First-principles data

## the aqueous cleavage of the In-P bond of In(OH)2(H2O)-PH2 (a cluster model of InP) by HBr, 3 further explicit waters, etchant at 1 mol/L, its parts already together, a path on which the metal first binds the new group
B3LYP-D4/C-PCM results
remark: this method missed its lab check; a lower path may exist; the metal has fewer neighbors than in many solids, so may react far more easily than its film; the metal may hold too few waters; ωB97M-V's barriers on metals are below measured ones
Gibbs energy rise at 25 °C (between the two points that set ωB97M-V's barrier): 149.4 kJ/mol

## breaking of the Ge-F bond on acid hydrolysis of the [GeF₄-F]⁻ anion by H₃O⁺ in water, 3 additional explicit H₂O, etchant at 1 mol L⁻¹, associative reaction path
B3LYP-D4/C-PCM results
remark: this method missed its lab check
Gibbs energy rise at 25 °C (between the two points that set ωB97M-V's barrier): 51.9 kJ/mol